Calculated properties

compound	space group	system	functional	cell volume per atom [Å3/atom]
lithium palladium lead oxide Li2PdPbO4	I-4m2	-	DFT-PBEsol	11.0
MoSn3S8	R-3m	+1.2% biaxial strain in the (0001) plane	PET-MAD-S 1.6 (machine-learned potential)	24.1